| crystal | space group | case | method | remark | result |
|---|---|---|---|---|---|
| TaSiSe2 | P6_3/mmc | - | BEEF-vdW | - | formation energy from the elements -0.20 eV/atom |
| ordered PuSe0.25S0.75 | Pm-3m | (001) in-plane biaxial strain of +1.6% | HSE06 | - | theoretical Eg 0.00 eV |
| InB2Al2P5 | C2221 | - | r²SCAN | - | ρ 3.266 g/cm³; mean nearest-neighbour distance 2.194 Å; cell parameter a 5.090 Å; b-axis lattice constant 27.06 Å; lattice constant c 5.099 Å; average distance from the B site to its 4 nearest neighbors 2.098 Å |
| Rb2SBr4 | I4/mmm | +4.5% shear strain between [100] and [001] | PBEsol+D3 | - | strain-induced change in total energy 1.661 meV atom⁻¹; shear stress 0.340 GPa |
| Pt3Zr5 | P-4m2 | - | r²SCAN | - | ρ 11.32 g/cm³; mean nearest-neighbour distance 2.732 Å; cell parameter a 5.337 Å; lattice constant c 5.362 Å; average Zr-site bond length (first coordination sphere) 2.742 Å |
| IrCoGeSi3 | R3m | - | r²SCAN | - | theoretical Eg 0.00 eV |
| Fe2V | I4/mmm | - | r²SCAN | doubtful | average volume per atom 12.3 A^3/atom |
| AgRbSiH6 | P312 | - | SevenNet-0+D3(BJ) (machine-learned potential) | without LO-TO splitting | top zone-centre optical mode 1601 cm^-1 |